First-principles data

Task: estimate the HSEsol result for an isolated sheet of GeSb2Se2Te2 (remark: doubtful).
Answer: ionization energy 6.24 eV